Crystal	System	Functional	Remark	E_vac − E_VBM averaged over both surfaces [eV]	EA (average of both surfaces) [eV]	Calculated bandgap (counting any surface states) [eV]
M-phase (P21/c) HfO2 (-111) film with 2 layers of metal ions and vacuum on both sides	in-plane lattice constants optimized, areas taken before relaxation, unpassivated	one-shot HSE06 on r2SCAN+rVV10 orbitals and geometries	not checked against measurements; the k-mesh can miss a band edge	7.97	1.98	5.99